We ran DFT-HSE06 on silicon at the gallium position (Si$_{\mathrm{Ga}}$) in CuAu-type InGaAs$_2$ (chemically ordered alloy, most stable configuration at every charge state) (remark: not checked against measurements) and found that its lowest principal elastic dipole moment at charge +1 and E$_F$ = E$_v$ (positive sign: defect expands the lattice) is -2.5 eV, its middle of the three eigenvalues of the elastic dipole P, charge state q = +1, Fermi level pinned at the VBM, P > 0 for expansion is -0.4 eV and its maximum eigenvalue of the elastic dipole tensor P$_{ij}$ for q = +1 and E$_F$ = E$_{VBM}$ (positive = expansive) is -0.4 eV.

When the formation of [SnF$_3$(OH)(H$_2$O)$_2$] and H$_2$O from [SnF$_2$(OH)$_2$(H$_2$O)$_2$] and HF in aqueous solution is calculated with ωB97M-V/C-PCM//B3LYP-D4 with no outer waters (remark: not checked against measurements, and ωB97M-V/SMD's mean absolute error on binding constants is 8.1 log units), the log K at 25 °C is 5.4.

We ran PBEsol ΔSCF on HSE06 geometries on an N atom (bonded to 2 Si at 1.73 to 1.78 Å and 1 Ga at 2.01 Å; 2.7 Å from the defect's centre; 1.4 Å into the amorphous Si3N4 from the interface at the metal face (0001) of Al0.25Ga0.75N) at interstitial H (charge -1; 0.9 Å into the amorphous Si3N4 from the interface at the metal face (0001) of Al0.25Ga0.75N) in a stack of Si$_3$N$_4$ on polar Al$_{0.25}$Ga$_{0.75}$N surfaces (remark: atoms' shifts narrowly missed their lab check; one small model of the interface; a bond of the stack has broken; includes this model's interface dipole) and found that its N 1s core-level shift (CLS) from the mean binding energy inside the Al$_{0.25}$Ga$_{0.75}$N in the absence of the defect is -0.45 eV, its initial-state contribution to the N 1s core-level shift relative to the mean line position inside defect-free Al$_{0.25}$Ga$_{0.75}$N is -0.68 eV and its final-state contribution to the N 1s binding-energy shift relative to the mean line inside defect-free Al$_{0.25}$Ga$_{0.75}$N is 0.23 eV.

When P on Si's site next to a vacancy of Si in zinc-blende SiGe in F-43m (an ordered alloy, charge 0, spin 1/2, about C1 symmetry, nucleus: Ge with 3 Si at 2.40 to 2.41 Å, with the most spin) is calculated with DFT-HSE06 (remark: the ground state is unsure), the Voronoi spin population of the atom is 0.413 electrons, the spin-up minus spin-down s occupation in the atom's PAW sphere is 0.054 electrons, the atomic p spin population ρ$_p$ (PAW sphere) is 0.187 electrons and the N$_d$↑ − N$_d$↓ in the atom's PAW sphere is -0.001 electrons.

When dissociative electron capture by gaseous RhI$_2$ to give RhI⁻ and atomic iodine is calculated with r2SCAN-D4//ωB97X-D3(BJ) (remark: not checked against measurements; a ground state's spin is unsure), the thermodynamic threshold energy at 0 K is 0.71 eV.

When a free pair of neutral potassium and xenon atoms (most stable electronic state found) is calculated with scalar-relativistic r2SCAN, the ε$_{HOMO}$(R = 0.25 Å) is -3.48 eV, the ε$_{HOMO}$(R = 0.3 Å) is -4.00 eV, the ε$_{HOMO}$(R = 0.35 Å) is -4.28 eV, the ε$_{HOMO}$(R = 0.4 Å) is -3.90 eV, the ε$_{HOMO}$(R = 0.45 Å) is -4.38 eV and the ε$_{HOMO}$(R = 0.5 Å) is -4.08 eV.

When an isolated pair of neutral Cd and Xe atoms (lowest electronic state found, head-on collision, by centre-of-mass energy) is calculated with scalar-relativistic Hartree-Fock (remark: not checked against measurements), the internuclear separation at closest approach for E = 1000 eV is 0.737 Å and the internuclear separation at closest approach for E = 3000 eV is 0.530 Å.

We ran DFT-r2SCAN on an oxygen–gallium divacancy (V$_{\mathrm{O}}$–V$_{\mathrm{Ga}}$) in monoclinic IGZO in P2/m (cation-ordered structure, O site coordinated by 2 Ga + 2 Zn, average distance 2.03 Å, total magnetic moment 1 μB for q = +2 and 2 μB for q = +1, metastable configuration for q = +1) (remark: one charge is never the lowest (negative U); a lower electronic state was found; one charge would lose its carrier to a band; this method missed its lab check) and found that its (1+/2+) defect level above the top of the valence band is 1.99 eV and its (1+/2+) defect level below the bottom of the conduction band is -0.20 eV.

When a nickel interstitial defect (Ni$_{\mathrm{i}}$) in o-hafnium oxide in Pca2$_1$ is calculated with DFT-HSE06 (remark: a lower state may be missing; this method missed its lab check), the q$_{min}$ (lowest stable charge state) is -2 e.

When Me-amd* + NH$_3$* → HMe-amd* + NH$_2$* on the Ru(0001) surface (HMe-amd: N,N'-dimethylacetamidine, Me-amd: N,N'-dimethylacetamidinate) is calculated with r2SCAN+rVV10//rev-vdW-DF2 (remark: the same calculation in rev-vdW-DF2 missed its lab check), the barrier height from the separately adsorbed reactants is 0.78 eV.

When the reaction RhCp(CO)* → Rh(Cp)* + CO* on Rh(111) is calculated with r2SCAN+rVV10//rev-vdW-DF2 (remark: the same calculation in rev-vdW-DF2 missed its lab check; the slab's lower magnetic state isn't used), the activation energy from the adsorbed reactant is 0.31 eV.

We ran PBEsol on r2SCAN+rVV10 geometries on a substrate-free ZrO$_2$ film with a thickness of 6 cation layers, cut parallel to the (001) plane of the polar Pca21 crystal (27 Å² surface cell with NH occupying 1 of the O sites on each side, polar along [001], faces identified by polarization as cut) (remark: not checked against measurements) and found that its energy of the parent bulk crystal relative to the bulk monoclinic (P21/c) phase is 52.3 meV per cation.